Simulation summary

According to DFT-PBEsol, Sc2Co9Ga (P4/mmm) has an average DOS within approximately ±0.4 eV of the Fermi level of 1.368 states/eV per atom, a spin polarization P close to the Fermi level of -68.77 % and a maximum local spin moment of 1.616 μB.